Formula	System	Functional	Remark	¹⁷O NMR quadrupolar coupling parameter C_Q [MHz]	Electric-field-gradient (EFG) asymmetry η
amorphous InGaZnO4 (cooled at 270 K/ps)	O atom (bonded to 2 Ga and 1 Zn at 1.81 to 1.91 Å), defect-free, quenched sample 3	r²SCAN	such values missed their lab check; a learned potential made the glass	4.79	0.84